DFT results

hexagonal VSi₂, +1% biaxial strain in the (11-20) plane, other dimensions held / r²SCAN / mean distance to the nearest neighbour 2.493 Å / shortest distance from V to its first shell of neighbours 2.510 Å / longest distance from V to its first shell of neighbours 2.680 Å
Y₃Ni₄Pb₄ (space group Immm), on the lattice of Y3Ni4Ge4 / r²SCAN / mean distance to the nearest neighbour 2.579 Å / mean distance from the Pb site to its first shell of neighbours 2.694 Å
RuFe₃Zn₄ (space group P4/mmm), on the lattice of RuFe3Al4 / GGA-PBEsol / mean distance to the nearest neighbour 2.487 Å / mean distance from the Zn site to its 14 nearest neighbours 2.663 Å
η-AuSn₄ (space group Ccce), +3.6% uniaxial strain along [100], other dimensions held / r²SCAN / mean distance to the nearest neighbour 2.924 Å / shortest distance from Au to its first shell of neighbours 2.924 Å / longest distance from Au to its first shell of neighbours 2.925 Å
ordered SnSe₀.₇₅Te₀.₂₅ (space group Cmmm), +2.4% biaxial strain in the (010) plane, other dimensions held / r²SCAN / mean distance to the nearest neighbour 3.036 Å / shortest distance from Se to its first shell of neighbours 2.980 Å / longest distance from Se to its first shell of neighbours 3.127 Å
Ti₄AlSnC₂ (space group P-6m2), on the lattice of Ti4AlGeC2 / r²SCAN / mean distance to the nearest neighbour 2.281 Å / mean distance from the Sn site to its 12 nearest neighbours 2.973 Å
KLa₂MnO₅ (space group Immm), spins 120° spiral / GGA-PBEsol / mean distance to the nearest neighbour 2.229 Å
SrB₂PbO₆ (space group R-3), +3% biaxial strain in the (0001) plane, other dimensions held / HSE / mean distance to the nearest neighbour 1.591 Å / shortest distance from O to its first shell of neighbours 1.386 Å / longest distance from O to its first shell of neighbours 1.386 Å
CrTi₂Te₄ (space group C2/m), spins up-up-down / GGA-PBEsol / mean distance to the nearest neighbour 2.698 Å
LiAgAlInS₄ (space group I-4), +1.5% shear strain between [001] and [100] / HSE / mean distance to the nearest neighbour 2.347 Å / shortest distance from Li to its first shell of neighbours 2.434 Å / longest distance from Li to its first shell of neighbours 2.447 Å
K5Br4I (space group C2/m), on the lattice of Tl5Br4I / r²SCAN / mean distance to the nearest neighbour 3.323 Å / mean distance from the K site to its 6 nearest neighbours 3.377 Å
γ-TaNO, +1.5% shear strain between [100] and [010] / r²SCAN / mean distance to the nearest neighbour 1.946 Å / shortest distance from O to its first shell of neighbours 1.915 Å / longest distance from O to its first shell of neighbours 1.980 Å